Simulation summary

formula, space group, case, method, result
Fe2PdAl2B2, Cmmm, -1.6% biaxial strain in the (001) plane, DFT (PBEsol), computed bandgap 0.00 eV
Nb3CrAl2C2, P3m1, -, HSE06 hybrid DFT, electronic density of states near the Fermi level (within about 0.2 eV) 0.303 states/eV per atom
ZrHfO4, R-3m, -, optB86b-vdW, formation energy per atom -3.70 eV atom⁻¹
WRhCoCu, F-43m, -, MGGAC, computed bandgap 0.00 eV
MoNi4, R-3m, -, MACE-MPA-0 (machine-learned potential), C44 79.93 GPa; ν_H 0.342; longitudinal sound velocity v_l (polycrystalline) 5.885 km s⁻¹; aggregate shear-wave velocity V_S 2.886 km s⁻¹; θ_D^el 421.6 K
Y4SeTe5, C2/m, -1.2% biaxial strain in the (010) plane, SG4, electronic density of states near the Fermi level (within about 0.2 eV) 0.160 states/eV per atom
PbSiGe6, I-4, -1.5% biaxial strain in the (110) plane, PET-MAD-S 1.6 (machine-learned potential), cell volume per atom 24.1 Å^3/atom
Zr4Te5S, C2/m, -, PET-OMAD-S (machine-learned potential), cell volume per atom 25.4 Å^3/atom
zincblende CoN, -, -2% biaxial strain in the (110) plane, CHGNet 0.3.0 (machine-learned potential), E(ε) − E(0) 0.229 meV atom⁻¹; average of the two in-plane principal stresses (tension taken as positive) -0.638 GPa
CsTlZn2P2, P-3m1, -, HSE06 hybrid DFT, formation energy per atom -0.27 eV atom⁻¹
LiTiRhSn, F-43m, -, MACE-MPA-0 (machine-learned potential), frequency of the lowest Γ-point optical mode (negative values denote imaginary frequencies) 189.1 cm^-1
ZrPd5Ga, P4/mmm, -, SG4, bulk modulus 176 GPa